compound & space group & theory & result \\
\hline
ordered K2Se0.8S0.2 & I4/m, no. 87 & r2SCAN+rVV10 & hole effective mass mh* in the (001) plane 42 m₀; m*h,∥c 36 m₀ \\
Mn2 O5 V1 & C2/c, no. 15 & r2SCAN+U & hole effective mass along the b axis 2.5 m₀; hole effective mass along a direction 2° from [10−1] 3.1 m₀; hole effective mass along a direction 7° from [101] 3.7 m₀ \\
Ca2 N2 Ni1 & I4/mmm, no. 139 & DFT (r2SCAN) & hole effective mass mh* in the (001) plane 1.3 m₀; m*h,∥c 0.72 m₀ \\
InB4O7 & Pmn21 & DFT (r2SCAN) & hole effective mass along a 7.1 m₀; hole effective mass along the b axis 13 m₀; m*h,∥c 15 m₀ \\